Computed values

CaBiO3 (R3), (11-20) surface, ending in 2 O over O, from the bulk band edges by r2SCAN meta-GGA => ionization potential (IP) 5.60 eV
β-KBiSe$_{2}$(10$\bar{1}$4) surface, Se-terminated, with KBi beneath, from the bulk band edges by HSE06 hybrid DFT => ionization potential (IP) 5.08 eV
ramsdellite titanium dioxide(100) surface, O-terminated, with Ti beneath, from the bulk band edges by HSE06 hybrid DFT => ionization potential (IP) 8.97 eV [expt.: TiO2 (phase not stated): ionisation energy = 7.3 eV]
half-Heusler niobium iron antimonide(110) surface, NbFeSb-terminated, with NbFeSb beneath, from the bulk band edges by HSE06 hybrid DFT => ionization potential (IP) 4.38 eV
indium monoselenide (InSe) (Pnnm, No. 58), (110) face, Se-terminated, with Se and In beneath, from the bulk band edges by HSE06 hybrid DFT => ionization potential (IP) 5.72 eV
CH$_{3}$NH$_{3}$AsO$_{2}$·H$_{2}$O(101) surface (P2$_{1}$, No. 4), terminated by a half-occupied layer of H, with 2 H, N (out of HN) and C beneath, from the bulk band edges by r2SCAN+rVV10 => ionization potential (IP) 4.72 eV
BaMn$_{2}$O(PO$_{4}$)$_{2}$(10$\bar{1}$) surface (C2, No. 5), O-terminated, with O and O beneath, from the bulk band edges by r2SCAN+U => ionization potential (IP) 7.40 eV
MgHg$_{2}$CdSe$_{4}$(110) surface (I$\bar{4}$2m, No. 121), MgCdSe$_{2}$-terminated, with Hg$_{2}$Se$_{2}$ beneath, from the bulk band edges by HSE06 hybrid DFT => ionization potential (IP) 6.01 eV
rutile GeO2 (P42/mnm), (110) surface, ending in O over Ge2O2, from the bulk band edges by r2SCAN meta-GGA => ionization potential (IP) 8.45 eV
Zn$_{4}$MnS$_{5}$(010) surface (Cm, No. 8), Zn$_{4}$MnS$_{5}$-terminated, with Zn$_{4}$MnS$_{5}$ beneath, from the bulk band edges by HSE06 hybrid DFT => ionization potential (IP) 6.68 eV
Ba2GeSb4S10 (P42/mbc), (101) surface, ending in half a plane of Ba over half a plane of S, half a plane of Ba and SbS, from the bulk band edges by HSE06 hybrid DFT => ionization potential (IP) 5.00 eV
Al2TeSe4 (I4/m), (100) surface, ending in 2 Se over Al2Te, from the bulk band edges by r2SCAN+rVV10 => ionization potential (IP) 6.19 eV